{"formula": "Nb₆TlTe₈", "sg": "P3̄, No. 147", "xc": "r2SCAN+rVV10", "net magnetic moment [μB per atom]": 0.0}